Simulation summary

Calculations on Au₆Cu₃Ga₂ (1 0 0) (P-1, No. 2) (film thickness 13.7 Å) with r²SCAN (remark: doubtful: the cells may differ in a second way, such as a distortion that only some of them made, so their differences needn't come from the stated change) yield a surface energy per unit area of 0.9 J m-2.

Calculations on ZnGaSnSb₃ (Imm2, No. 44) with BEEF-vdW (remark: doubtful: it includes the strain energy of another functional's geometry) yield a ΔEf of 0.0 eV/atom.

With MS1, we obtain for a neutral Zn monovacancy (next to 2 Ni and 8 Zn) in YNiZn₁₁ (P-1, No. 2) (26-atom host supercell) a near-Fermi-level density of states (DOS, window half-width ≈ 0.4 eV) of 0.385 states/eV per atom.

Calculations on CeAu₄ZnGa (I-4m2, No. 119) with HISS yield a V/N of 19 Å³ per atom.

Calculations on a neutral Sn-on-Pd antisite in PdAgCu4Sn2 (Pm) (32-atom cell, from the pure elements) with r²SCAN+SOC (remark: doubtful: it includes the strain energy of another functional's geometry) yield an E_form of 2.3 eV.

Calculations on TaRh₃ (0001) (P6₃/mmc, No. 194) (film thickness 4.4 Å) with optB88-vdW yield an electron work function of 5.0 eV.

Calculations on a sheet of B7N4P3 (Cm) (2 layers) with HSE06+D3 yield a calculated bandgap of 1.9 eV.

With N12, we obtain for CaZnSiGeN4 (I-4) a bulk modulus of 157 GPa.

Calculations on SnSi₃As₄S₄ (P1, No. 1) with LDA (remark: doubtful) yield an electron effective mass m* of 0.53 mₑ.

Calculations on a film, in (001) orientation, of ScAlN₂ (parent-cubic {100} orientation, thickness of about 8 Å, with replacement of the outermost scandium by yttrium) with PBEsol yield an E_vac − E_VBM of 1.2 eV.

With r²SCAN+rVV10, we obtain for a 2D sheet of SnMoSe₃Te (Pm, No. 6) (1-layer slab) a nearest-neighbor distance averaged over all atoms of 2.609 Å, a vertical distance between the top and bottom atoms of 3.635 Å, a lattice parameter a of 3.496 Å and a b lattice parameter of 6.679 Å.

Calculations on Hf₄GaAsN₂ (11-20) (P-6m2, No. 187) (film thickness 8.2 Å) with LDA yield an electron work function of 3.4 eV.

Calculations on the (11-20) surface of PtPd3 (P-6m2) (5.5 Å film) with HSEsol yield an electron work function of 5.4 eV.

With HSE06, we obtain for BaAg₂SiSe₂Te₂ (1 1 0) (Fmm2, No. 42) (film thickness 3.6 Å) a nearest-neighbor distance averaged over all atoms of 2.570 Å, a height difference between the highest and lowest nuclei in the film of 2.864 Å and a minimum nearest-neighbour distance of 2.310 Å.

Calculations on Pb₂CdSeTe₂ (Imm2, No. 44) with r²SCAN yield a near-Fermi-level density of states (DOS, window half-width ≈ 0.2 eV) of 0.026 states/eV per atom.

With HSE06, we obtain for an Au substitutional on Hg in HgRhF₆ (R-3, No. 148) (1 out of 4) (remark: doubtful: it includes the strain energy of another functional's geometry) a ΔE_sub of 3.0 eV.